Simulation summary

| formula | symmetry | system | functional | work function Φ [eV] |
|---|---|---|---|---|
| Er2RuIn | P4/mmm, tetragonal | (102) facet, Er termination above RuIn | r2SCAN | 3.40 |
| L10 MnIr | P4/mmm | (100) surface, ending in half a plane of Mn over Ir | r2SCAN | 4.37 |